Simulation summary

| compound | space group | case | functional | remark | formation energy [eV/atom] |
|---|---|---|---|---|---|
| CdHgSn2Se2 | Pmma | 2 + 2 superlattice | DFT (PBEsol) | - | -0.3 |
| tetragonal ordered K0.5Rb0.5CuC2 | P4/mmm | 1 + 1 superlattice | PET-MAD-S 1.6+D3(BJ) (machine-learned potential) | - | 0.2 |
| orthorhombic ordered Ta0.5Nb0.5Co2 | Pmma | 2 + 2 superlattice | SevenNet-0 (machine-learned potential) | - | -0.2 |
| trigonal Sc4CuAuZnAl | P3m1 | 3 + 3 superlattice | r²SCAN+SOC | doubtful: it includes the strain energy of another functional's geometry | -0.5 |
| monoclinic BaCaZrPbO6 | Cm | 1 + 1 superlattice | DFT (PBEsol) | - | -2.6 |
| tetragonal NbW2Al | P4/mmm | - | hybrid DFT (HSE06) | - | 0.1 |
| La2Y2GePTe2 | Cmmm | 3 + 3 superlattice | DFT (PBEsol) | - | -1.3 |
| tetragonal AgAuGa2S4 | I-4 | 1 + 1 superlattice | DFT (r2SCAN) | - | -0.5 |